Simulation summary

- amorphous InGaZnO4, O atom (bonded to 1 Ga and 2 Zn; 3.39 Å from the defect) at interstitial H (charge +1; as a hydroxyl; nearest metals Ga at 2.4 Å, Ga at 2.5 Å, Zn at 2.7 Å, Ga at 3.0 Å and Ga at 3.1 Å): r2SCAN meta-GGA (remark: such values missed their lab check; a learned potential made the glass) C_Q(¹⁷O) 5.49 MHz, EFG asymmetry parameter η 0.56